DFT results

monoclinic LiLa2MoO6 in P21/c, #14, neutral La vacancy (V_{La}), cell size N_atoms = 40 by vdW-DF2 -> net spin moment of the cell 1.002 μB, largest spin moment on one atom 0.674 μB
2H-SiC, substitutional Au on the Si site (Au_{Si}), site fraction 1/36 by r²SCAN+D3(BJ) (remark: doubtful) -> net spin moment of the cell 3 μB
NaIn2GaI4 in P2/m, neutral I vacancy (next to 1 Ga, 3 In and 2 Na), 32-atom cell by r2SCAN meta-GGA -> net spin moment of the cell 1 μB, largest spin moment on one atom 0.167 μB
monoclinic Y2ScAlO6 in C2/m, #12, substitutional P on the O site (P_{O}) (3-fold site), site fraction 1/36 by DFT-LDA -> net spin moment of the cell 1 μB, largest spin moment on one atom 0.688 μB
CrMn2SbO6 in P21/c, neutral Mn vacancy, 40-atom cell by r2SCAN meta-GGA (remark: not the ground state) -> net spin moment of the cell 45 μB, largest spin moment on one atom 4.354 μB
rhombohedral Al2B2P3Sb in R3m, #160, neutral P vacancy (V_{P}) (site 3 of 3), cell size N_atoms = 32 by SCAN -> net spin moment of the cell 1 μB, largest spin moment on one atom 0.324 μB
tetragonal Y2Cu7Al in P-4m2, #115, substitutional Fe on the Cu site (Fe_{Cu}) (site 2 of 5), site fraction 1/28 by r2SCAN meta-GGA (remark: doubtful) -> net spin moment of the cell 2.26 μB
tetragonal ScMnAsO in P4/nmm, #129, neutral Mn vacancy (V_{Mn}), cell size N_atoms = 32 by DFT-LDA (remark: doubtful) -> net spin moment of the cell 21.86 μB
triclinic Rb2CuTaSe4 in P-1, #2, substitutional Zn on the Cu site (Zn_{Cu}), site fraction 1/4 by DFT (PBEsol) (remark: doubtful: it relaxed to a cell whose proportions differ from the given one's by over 8%) -> net spin moment of the cell 1 μB, largest spin moment on one atom 0.192 μB
rhombohedral SnSb2Te4 in R-3m, #166, substitutional Pt on the Sn site (Pt_{Sn}), site fraction 1/4 by MS1 (remark: doubtful) -> net spin moment of the cell 0.017 μB, largest spin moment on one atom 0.003 μB
ilmenite-type CuVO3 in R-3, #148, substitutional Ta on the Cu site (Ta_{Cu}), site fraction 1/8 by r2SCAN meta-GGA -> net spin moment of the cell 4 μB, largest spin moment on one atom 0.817 μB
MoVSe3Te in P3m1, Bi substituting for V, 1 in 4 by HSEsol -> net spin moment of the cell 4.354 μB, largest spin moment on one atom 1.497 μB